DFT results

crystal, space group, method, "phonon-limited resistivity at 77 K from the Ziman formula (r2SCAN, including any spin-orbit correction) [μΩ·cm]"
Y3Pd2Au3, P-62m, "the Boltzmann equation for a metal (r2SCAN, scaled by Ziman's formula, with PBEsol's spin-orbit correction)", 8.80